Calculated properties

Q: What does PBEsol give for a (001)-oriented slab of GaAu (about 13 Å thick)?
A: The density of states within about 0.2 eV of the Fermi energy is 0.342 states/eV per atom.

Task: estimate the PBEsol result for the (0001) face of hexagonal SnCu3 (space group No. 194) (8.6 Å film).
Answer: density of states within about 0.2 eV of the Fermi energy 0.285 states/eV per atom

Task: estimate the PBE result for the (010) face of monoclinic ordered Zr0.6Ti0.4C (space group No. 12) (4.6 Å film) (remark: doubtful).
Answer: density of states within about 0.2 eV of the Fermi energy 0.104 states/eV per atom

Task: estimate the r2SCAN result for the (001) face of tetragonal Fe2Si (space group No. 139) (8.8 Å film).
Answer: density of states within about 0.2 eV of the Fermi energy 0.778 states/eV per atom, spin polarization around the Fermi energy -48.65 % and maximum site-projected spin moment 2.558 Bohr magnetons

Q: What does PBEsol give for the (10-10) face of hexagonal Tl2Ba (space group No. 194) (13.6 Å film)?
A: The density of states within about 0.2 eV of the Fermi energy is 0.852 states/eV per atom.

Q: What does r2SCAN give for the (100) face of orthorhombic PdNiGe2 (space group No. 31) (7.0 Å film)?
A: The density of states within about 0.2 eV of the Fermi energy is 0.430 states/eV per atom.

Q: What does RPBE give for the (100) face of C54 TiGe2 (6.3 Å film)?
A: The density of states within about 0.2 eV of the Fermi energy is 0.878 states/eV per atom.

Q: What does r2SCAN give for the (111) face of CaF2-type CoSi2 (9.2 Å film)?
A: The density of states within about 0.2 eV of the Fermi energy is 0.662 states/eV per atom.

Q: What does PBE give for the (10-10) face of hexagonal RbC8 (space group No. 191) (17.1 Å film)?
A: The density of states within about 0.2 eV of the Fermi energy is 0.399 states/eV per atom.

Q: What does PBEsol give for the (11-20) surface of TaNbP2 (space group P-6m2) (8.2 Å film) (remark: doubtful)?
A: The density of states within about 0.2 eV of the Fermi energy is 0.472 states/eV per atom.

Q: What does vdW-DF-cx give for the (11-20) face of hexagonal ordered Ta0.5Nb0.5N (space group No. 187) (8.8 Å film)?
A: The density of states within about 0.2 eV of the Fermi energy is 0.525 states/eV per atom.

Q: What does PBEsol give for a (11-20)-oriented slab of WHfC (about 8 Å thick, with Nb for the outermost Hf)?
A: The density of states within about 0.2 eV of the Fermi energy is 0.614 states/eV per atom.

Task: estimate the LDA result for cubic IrSi2 (space group No. 225).
Answer: density of states within about 0.2 eV of the Fermi energy 0.346 states/eV per atom and Fermi velocity averaged over the Fermi surface 8.024 10⁵ m/s

Task: estimate the optB86b-vdW result for the (110) face of B2 RuSc (space group No. 221) (18.2 Å film).
Answer: density of states within about 0.2 eV of the Fermi energy 0.952 states/eV per atom

Q: What does PBEsol give for rhombohedral V2O3 (remark: doubtful)?
A: The density of states within about 0.2 eV of the Fermi energy is 0.308 states/eV per atom and the spin polarization around the Fermi energy is 18.14 %.

Task: estimate the PW91 result for a (101)-oriented slab of Ni2SrAs2 (about 8 Å thick (on the ordered crystal's own axes), with Sb for the outermost As).
Answer: density of states within about 0.2 eV of the Fermi energy 0.823 states/eV per atom